At the r2SCAN molecular dynamics level, one impact of a neutral 50 eV Kr atom on clean monoclinic HfO2(-111) surface (normal impact, aimed 0.1 Å from the top Hf atom, perpendicular distances of the path 1.69 Å to O level with the top and 0.10 Å to Hf 0.9 Å below the top, slab temperature 0 K) (remark: one trajectory, not a mean) shows a max. Kr depth relative to the highest host atom (positive below, negative above) of -0.47 Å, a shortest distance reached between the projectile and any hafnium atom of 1.51 Å, a shortest distance reached between the projectile and any oxygen atom of 2.04 Å, an energy of the most energetic O recoil in the target of 7.48 eV and an energy of the most energetic Hf recoil in the target of 33.70 eV.